[DFT-r2SCAN] D019 WIr3 (P63/mmc), r2SCAN structure: a-axis ρ₀λ figure of merit in the constant-mean-free-path approximation = 11.5 ×10⁻¹⁶ Ω m², product of bulk resistivity and electron mean free path for current along c, with constant mean free path = 8.68 ×10⁻¹⁶ Ω m², ρ·λ (constant-MFP model, with ρ taken as 3/Tr σ) = 10.4 ×10⁻¹⁶ Ω m²
[r2SCAN+rVV10] Al0.75Sc0.25N:Y (16.7 cat%), layered hexagonal structure with the layers fixed flat, stress-free, one quasi-random Al28Sc12Y8N48 cell: effective coordination number of nitrogen = 4.2, average length of bonds to N = 2.042 Å
[r2SCAN+rVV10//rev-vdW-DF2] AlCl3F* dissociation to AlCl3* + F* on the RhAl(110) surface exposing both Al and Rh (remark: this method puts whole depositions too far uphill): reaction energy at infinite separation of the adsorbed species = 0.63 eV
[ωB97M-V//ωB97X-D3(BJ)] gas-phase electron-impact dissociative ionization e + WF2Cl2 → WF2Cl⁺ + Cl + 2e (remark: not checked against measurements; a ground state's spin is unsure): thermochemical reaction threshold ΔE(0 K) = 12.15 eV
[B2GP-PLYP-D3(BJ)//ωB97X-D3(BJ)] gas-phase dissociative electron attachment e⁻ + InMe2(NHMe) → InMe(NHMe) + CH3⁻ (remark: not checked against measurements): thermochemical reaction threshold ΔE(0 K) = 2.69 eV
[DFT-r2SCAN] amorphous oxide with a metal composition of In:Ga:Zn = 3:1:2, O atom (bonded to 2 In and 2 Zn; 2.94 Å from the defect) at an O vacancy holding one H (charge +1; as H on metal; the missing O was bonded to 3 In and 1 Zn; nearest metals Zn at 1.8 Å, In at 2.1 Å, In at 2.5 Å, In at 2.6 Å and Zn at 3.6 Å) (remark: not checked against measurements; a learned potential made the glass; without the cell's charged background, about 0.2 eV higher per unit of positive charge; with the core hole its sign may differ): initial-state O 1s binding energy relative to the average for oxygen in the defect-free film = 0.00 eV, initial-state contribution to the O 1s binding energy shift, referenced to the same atom with no defect present = 0.07 eV
[ωB97M-V//ωB97X-D3(BJ)] the gas-phase dissociative ionization e⁻ + B(allyl)Me2 → BMe2⁺ + allyl + 2 e⁻ (remark: not checked against measurements): thermochemical reaction threshold ΔE(0 K) = 9.65 eV
[DFT-r2SCAN] polar orthorhombic (Pca21) HfO2 with Yb on 6.25% of the cation sites and compensating vacancies on 1.56% of the O sites, stress-free, one quasi-random Hf30Yb2O63 cell, uniform polarization reversal with oxygen crossing the cation planes, through Pbcm (remark: the same calculation in r2SCAN+rVV10 missed its lab check; real films switch at far lower fields): forward intrinsic coercive field (maximum-slope estimate from the switching path) = 19.6 MV/cm, ideal coercive field from the steepest point of the switching energy profile, backward = 19.2 MV/cm